{"compound": "α-In2Se3-type monolayer of Ga2S3 at the transition state of uniform reversal with its dipole like the polar form's", "system": "the polar form is taken with its fourfold metal below and sixfold above, in an applied vertical field D/ε0, positive upward, atoms held fixed", "method": "r2SCAN+rVV10", "remark": "not checked against measurements", "energy relative to its polar form at 2 V/nm [meV per 5-atom cell]": 75.91}
{"compound": "α-In2Se3-type monolayer of Ga2Se3 at the transition state of uniform reversal with its dipole like the polar form's", "system": "the polar form is taken with its fourfold metal below and sixfold above, in an applied vertical field D/ε0, positive upward, atoms held fixed", "method": "r2SCAN+rVV10", "remark": "not checked against measurements", "energy relative to its polar form at 2 V/nm [meV per 5-atom cell]": 32.24}